| compound | symmetry | case | lab value | functional | result |
|---|---|---|---|---|---|
| chalcopyrite silver gallium sulfide | - | - | - | G0W0@r2SCAN, before the exciton | theoretical G₀W₀ quasiparticle gap (excitonic effects neglected) 2.39 eV |
| Cs$_2$TcI$_6$ | P$\bar{3}$m1, No. 164 | - | - | r2SCAN+rVV10 | heat of formation -0.96 eV per atom |
| Ti$_4$FeSi$_3$ | I4/mcm, No. 140 | spin-unpolarized | - | r²SCAN | shear modulus 125 GPa; Young modulus 302 GPa |
| CoFe$_2$S$_4$ | Fd$\bar{3}$m, No. 227 | - | - | GGA-PBE | volume 14.7 Å³ per atom |
| AgTa(BO$_3$)$_2$ | R$\bar{3}$, No. 148 | - | - | r²SCAN | total magnetic moment per atom 0.00 μB/atom |
| LaBiO$_2$Cl$_2$ | P4/nmm, No. 129 | - | - | r2SCANh | theoretical E$_g$ (direct) 4.34 eV; D$_{calc}$ 6.50 g/cc; signed distance to the hull of all other phases (positive above) 37 meV per atom |
| BiIrS | P2$_1$3, No. 198 | - | - | HSE | theoretical E$_g$ (direct) 1.68 eV |
| Cu2GeO4 | I-42m | - | - | r²SCAN | total magnetic moment per atom 0.00 μB/atom |
| MgTe2 | Pnnm | - | - | HSE | theoretical E$_g$ (direct) 1.46 eV |
| ZrBeSi | P6$_3$/mmc, No. 194 | - | - | r²SCAN | bulk elastic modulus 145 GPa |
| HfCoZnAl$_4$ | P4/mmm, No. 123 | - | - | r²SCAN | bulk elastic modulus 124 GPa |
| BaNiC$_2$N$_2$ | I4$_1$/amd, No. 141 | - | - | the learned potential PET-OMATPES, at its own relaxed structure and not DFT's | volume after relaxation with a machine learning potential 17.92 Å³ per atom; MLIP formation energy (MLIP-relaxed structures) -0.222 eV per atom; ΔE$_{MLIP}$ vs. competing phases (all phases MLIP-relaxed) 425 meV per atom |
| Ti2Co4TlIn | R-3m | - | - | r²SCAN | volume 14.3 Å³ per atom |
| SrPdTeO6 | P312 | - | - | r2SCAN+rVV10 | heat of formation -1.57 eV per atom |
| barium arsenate | R$\bar{3}$m, No. 166 | gap: HSE06, wavelength: 589, thickness: 500 | - | an independent-particle absorption spectrum (r2SCAN, shifted to HSE06's gap) | reciprocal dispersive power 54.8 |
| ZnWO4 | Cmcm | - | ZnWO4 (sanmartinite, P2/c): density = 7.872 g/cm³ (X-ray density) | GGA-PBE | D$_{calc}$ 6.20 g/cc; cohesive energy per atom 5.57 eV per atom |
| Rb$_5$KS$_3$ | Pnma, No. 62 | - | - | r2SCAN+rVV10 | volume 33.3 Å³ per atom |
| BaSnS$_2$ | P2$_1$/c, No. 14 | - | band gap = 2.4 eV (monoclinic) | HSE | theoretical E$_g$ (direct) 2.44 eV |
| IrTe$_2$I | P2$_1$/c, No. 14 | - | - | r2SCAN+D4 | total magnetic moment per atom 0.00 μB/atom |
| Mn$_6$Pt$_9$Cu$_2$Ga$_2$ | P4mm, No. 99 | - | - | r²SCAN | total magnetic moment per atom 0.00 μB/atom |
| AuScSe$_2$ | R$\bar{3}$m, No. 166 | spin-unpolarized | - | r2SCAN+rVV10 | volume 21.5 Å³ per atom |
| baddeleyite-type hafnium oxide | - | - | band gap = 6.0 eV (monoclinic, approximate) | DD-r2SCANH with spin-orbit coupling | theoretical band gap 6.54 eV |
| K2CO3 | P63/mmc | - | - | HSE | theoretical band gap 4.99 eV |
| Li$_3$MnFe$_2$F$_{12}$ | Imm2, No. 44 | - | - | r2SCAN+U | highest magnetic moment on any atom 4.04 μ_B; saturation magnetic polarisation J$_s$ 0.00 T; energy of the lowest non-ferromagnetic order relative to the ferromagnetic state -34 meV per magnetic atom |
| NaCaGaN$_2$ | Ima2, No. 46 | - | - | r2SCAN+rVV10 | volume 13.9 Å³ per atom |
| CuMnF$_4$ | P2$_1$/c, No. 14 | - | - | r²SCAN | total magnetic moment per atom 0.67 μB/atom |
| Pa$_2$Rh$_6$B | Fm$\bar{3}$m, No. 225 | - | - | r²SCAN | D$_{calc}$ 13.11 g/cc; signed distance to the hull of all other phases (positive above) -117 meV per atom; cohesive energy per atom 6.71 eV per atom; density of states at the Fermi level 0.46 per eV per atom |
| HfTi2Nb4P | Cmcm | no spin | - | r²SCAN | D$_{calc}$ 8.09 g/cc; cohesive energy per atom 6.05 eV per atom; density of states at the Fermi level 0.981 per eV per atom |
| Pd$_3$Ga | Pnma, No. 62 | - | - | GGA-PBE | bulk elastic modulus 150 GPa |
| LiNiCr(BO3)2 | R3 | - | - | r2SCAN+U | theoretical band gap 3.24 eV |
| LuRe$_2$B$_2$C | I4/mmm, No. 139 | - | - | r²SCAN | heat of formation -0.19 eV per atom |
| YAuO$_2$ | P6$_3$/mmc, No. 194 | - | - | r2SCANh | volume 16.4 Å³ per atom |